Simulation summary

Crystal, Symmetry, Case, Functional, Electronic density of states near the Fermi level (within about 0.4 eV) [states/eV per atom]
TiTaN2, "P-3m1, #164", -, PBE, 0.545
fluorite-type Al2Cu, "Fm-3m, #225", "Co on the Cu site (Co_Cu), with 25% cobalt", PBEsol, 0.386
VNb2N3, "P-62m, #189", -, PBE, 0.169
Ga3AsSb2, P3m1, "neutral As-on-Ga antisite (next to 3 As and 1 Sb), 24-atom cell", optB88-vdW, 0.095